compound; symmetry; system; functional; remark; result
YScAs; P4/nmm; (101) surface, 3.6 Å film; hybrid DFT (HSE06); -; WF 3.46 eV
stannite Cu₂HgSiTe₄; -; silver incorporated on the copper sublattice (AgCu), 1 in every 8 substituted; DFT-PBEsol; -; calculated highest occupied to lowest unoccupied eigenvalue gap 0.000 eV
RbTiSe₂; C2/c; -; DFT-PBEsol; without LO-TO splitting; highest optical phonon frequency at Γ 366 1/cm
Li2O; P42/mnm; (110) surface, 12.1 Å film; DFT (LDA); -; electron affinity χ 1.24 eV
Y₂Al; Pnma; -; OFR2; doubtful: it includes the strain energy of another functional's geometry; E_f -0.34 eV atom⁻¹
RbBi₂Br₇; P1̄; (010)-oriented surface, 9.1 Å thick layer; DFT-PBEsol; -; electron affinity χ 3.98 eV
Zr₂CuS₄; I4₁/amd; zinc incorporated on the copper sublattice (ZnCu), 1 in every 4 substituted; GFN1-xTB (tight binding); -; D(E) averaged from about 0.4 eV below to about 0.4 eV above EF 1.794 states/eV per atom
WMo₂VSe₈; P3m1; -; BEEF-vdW; -; "D(E) averaged from about 0.4 eV below to about 0.4 eV above EF 0.174 states/eV per atom; degree of spin polarisation around EF -20.80 %; highest spin magnetic moment among all atomic sites 1.008 μ_B"
Sc3Ru2Pt; P4/mmm; -; DFT-PBEsol; -; bulk modulus K 157 GPa
PdSeO3; -; P substituting for O (3-fold site) in a sheet, 1 in 18; MS1; doubtful: it includes the strain energy of another functional's geometry; substitution energy E_sub 0.85 eV
CsRbNa₂Cu₂P₂; Pm; -; DFT (r2SCAN); -; Debye temperature ΘD from the average sound velocity 192.8 K
Ba₂PdAu₆Si; R3̄m; neutral interstitial barium (Baᵢ), pure-element reservoirs, 30-atom supercell; hybrid DFT (HSE06); doubtful: it includes the strain energy of another functional's geometry; defect formation enthalpy ΔHf 0.63 eV
Pt₃Pd₂; -; (110)-cut slab, thickness ≈ 8 Å, indexed as {100} in the underlying cubic cell, Au substituted for the outermost Pd; DFT-PBEsol; -; WF 5.63 eV
La₃GaO; C2/m; (110)-oriented surface, 12.4 Å thick layer; DFT (LDA); -; calculated band gap 0.00 eV
Ta4Al5; I4/mmm; Pb substituting for Al (next to 8 Al and 4 Ta), 1 in 15; PET-MAD-S 1.6 (machine-learned potential); -; substitution energy E_sub 2.42 eV
L12 Fe₃Ge; -; (111)-oriented surface, 4.2 Å thick layer; PET-OMat-S (machine-learned potential); -; E_surf 1.58 J/m²
La₂Mo₂C₃; C2/m; -; PET-MAD-S 1.6 (machine-learned potential); -; "G_VRH 57.46 GPa; Hill Young's modulus EH 146.8 GPa; Voigt-Reuss-Hill Poisson ratio ν_VRH 0.277; polycrystalline longitudinal sound velocity 5.074 km s⁻¹; transverse sound velocity vt of the polycrystalline aggregate 2.817 km s⁻¹; Debye temperature ΘD from the average sound velocity 366.4 K"
BaO₃; Aea2; -; DFT-PBEsol; -; bulk modulus K 54 GPa
LaY₃Ru₄Pb₄Si₄; Cm; -; DFT (r2SCAN); -; "theoretical density 8.534 g cm⁻³; avg. NN distance rNN 2.599 Å; cell length a 9.009 Å; unit-cell edge length b 8.592 Å; lattice parameter c 9.363 Å; β angle of the conventional unit cell 109.9 °"
Cu₃InO₆; C2/m; mercury incorporated on the copper sublattice (HgCu) (4-fold site), 1 in every 9 substituted; optB86b-vdW; -; "D(E) averaged from about 0.4 eV below to about 0.4 eV above EF 0.625 states/eV per atom; degree of spin polarisation around EF -1.73 %; net μ_spin per cell 3.107 μ_B; highest spin magnetic moment among all atomic sites 0.263 μ_B"
YPt₂Zn; P4/mmm; neutral platinum on the yttrium site (PtY), pure-element reservoirs, 32-atom supercell; r2SCAN+SOC; -; defect formation enthalpy ΔHf 2.66 eV
Fr₂NaAsBr₆; Fm3̄m; -; GAM; -; electron effective mass 0.42 m_0
Ti₂TaMoSi₄; Pmm2; -; DFT (r2SCAN); -; D(E) averaged from about 0.4 eV below to about 0.4 eV above EF 0.483 states/eV per atom
Pb3Se2Te; P2/m; neutral Pb vacancy (site 4 of 4), 24-atom cell; hybrid DFT (HSE06); -; "calculated largest gap near EF 0.867 eV; calculated highest occupied to lowest unoccupied eigenvalue gap 0.000 eV"